4H-SiC (P63mc), Ag on C's site, 4H polytype, hexagonal (h) C site, charge +3, no free-carrier scattering, 1e20 defects/cm³, averaged over directions; PBEsol (partly with r²SCAN force constants) + T-matrix and Boltzmann transport (remark: the same calculation in r2SCAN missed its lab check on dopants that give free carriers; the defect's scattering is probably a little low; from a small supercell, whose images affect the defect strongly); lattice thermal conductivity at 300 K with defect scattering from force-constant changes only: 170 W m-1 K-1
β-Ga2O3 (C2/m), N on O's site, threefold (two tetrahedral Ga neighbors) O site, charge +1, N relaxed off the site, no free-carrier scattering, averaged over directions; HSE06 (partly with r²SCAN force constants) + T-matrix and Boltzmann transport (remark: the same calculation in r2SCAN missed its lab check on dopants that give free carriers; the defect's scattering is probably a little low); κ$_L$ at 300 K with 1 × 10¹⁷ defects/cm³: 16.2 W m-1 K-1; lattice thermal conductivity κ$_L$ (300 K, 1e18 defects/cm³): 16.2 W m-1 K-1; κ$_L$ at 300 K with 1 × 10¹⁹ defects/cm³: 16.1 W m-1 K-1; lattice thermal conductivity (LTC) with 1 × 10^20 defects/cm^3 at T = 300 K: 14.7 W m-1 K-1; k$_L$ (300 K, defect conc. 1e21 cm⁻³): 10.2 W m-1 K-1
alpha-alumina, Ge$_\text{Al}$, charge -1, no free-carrier scattering, 1e20 defects/cm³, averaged over directions; PBEsol (partly with r²SCAN force constants) + T-matrix and Boltzmann transport (remark: the same calculation in r2SCAN missed its lab check on dopants that give free carriers); lattice thermal conductivity at 300 K with defect scattering from the mass difference only: 31.6 W m-1 K-1
wurtzite AlN (P63mc), Zr on Al's site, charge +1, no free-carrier scattering, 1e20 defects/cm³, averaged over directions; HSE06 (partly with r²SCAN force constants) + T-matrix and Boltzmann transport (remark: the same calculation in r2SCAN missed its lab check on dopants that give free carriers; the defect's scattering is probably a little low); phonon thermal conductivity at 300 K with mean free paths limited to 20 nm by boundary scattering: 29.0 W m-1 K-1; phonon thermal conductivity at 300 K with mean free paths limited to 100 nm by boundary scattering: 58.7 W m-1 K-1; phonon thermal conductivity at 300 K with mean free paths limited to 1000 nm by boundary scattering: 90.8 W m-1 K-1
diamond (carbon), Au$_\text{C}$, charge -1, 2 unpaired electrons, no free-carrier scattering; PBEsol (partly with r²SCAN force constants) + T-matrix and Boltzmann transport (remark: the same calculation in r2SCAN missed its lab check on dopants that give free carriers; leaves out scattering by the defect's spin or reorientation; rough, as its spin state depends on the k-points); κ$_L$ at 300 K with 1 × 10¹⁷ defects/cm³: 2200 W m-1 K-1; lattice thermal conductivity κ$_L$ (300 K, 1e18 defects/cm³): 1920 W m-1 K-1; κ$_L$ at 300 K with 1 × 10¹⁹ defects/cm³: 1110 W m-1 K-1; lattice thermal conductivity (LTC) with 1 × 10^20 defects/cm^3 at T = 300 K: 276 W m-1 K-1; k$_L$ (300 K, defect conc. 1e21 cm⁻³): 44.0 W m-1 K-1